First-principles data

Compound & Space group & Theory & Result \\
\hline
Au6 Ba1 In4 & P-6 & r2SCAN & ωp 4.74 eV; root-mean-square Fermi velocity 6.56 ×10⁵ m/s; ρλ 15.8 ×10⁻¹⁶ Ω m²; smallest principal plasma frequency 4.43 eV; ωp,max 5.30 eV; best-axis ρλ 13.4 ×10⁻¹⁶ Ω m² \\
Sr2Pd3AgGe4 & P-4m2 & r2SCAN & perceptual lightness L* 85; color coordinate a* -3; color parameter b* 15; C* 15 \\
LiRuGa2 & Fm-3m & r2SCAN & average interband ε₂ between 800 and 2500 nm 28 \\
Co1 Ti1 Zr1 & P21/m & r2SCAN & real permittivity ε′ at 633 nm 1.4; ε″(633 nm) 22 \\
Au2 La5 Si2 & Cmce & r2SCAN & ωp 1.99 eV; root-mean-square Fermi velocity 2.26 ×10⁵ m/s; ρλ 30.7 ×10⁻¹⁶ Ω m²; smallest principal plasma frequency 1.76 eV; ωp,max 2.11 eV; best-axis ρλ 27.8 ×10⁻¹⁶ Ω m² \\
F5 K2 Sb1 & Cmcm & r2SCAN & mean atoms-in-molecules (AIM) basin volume for K 19.3 Å3; mean atoms-in-molecules (AIM) basin volume for Sb 18.8 Å3; mean atoms-in-molecules (AIM) basin volume for F 15.6 Å3 \\
Cr1 Fe6 Mn2 & C2/m & r2SCAN & μ_0M_s 1.97 T; spin polarization P at the Fermi energy -32 % \\
Am1 Cr1 O4 Sr1 & I4mm & r2SCAN+U & average partial charge on strontium by Bader partitioning 1.58 e; average partial charge on chromium by Bader partitioning 1.84 e; average partial charge on americium by Bader partitioning 2.02 e; average partial charge on oxygen by Bader partitioning -1.36 e \\
Mn1 Ni6 Zr1 & P4/mmm & r2SCAN & dip position in the reflection spectrum 480 nm; reflectance at the dip 59 % \\
Al1 Fe1 Mn1 & P4/nmm & r2SCAN & E_f -0.19 eV per atom \\
Ba4 I2 Se1 Te1 & P2/m & r2SCAN+rVV10 & distance between the nearest barium and selenium atoms 3.26 Å; distance between the nearest barium and tellurium atoms 3.38 Å; distance between the nearest barium and iodine atoms 3.50 Å \\
Ag1 Ca1 Ge2 & P21/m & r2SCAN & ωp 3.85 eV; root-mean-square Fermi velocity 7.15 ×10⁵ m/s; ρλ 24.5 ×10⁻¹⁶ Ω m²; smallest principal plasma frequency 3.30 eV; ωp,max 4.22 eV; best-axis ρλ 20.3 ×10⁻¹⁶ Ω m² \\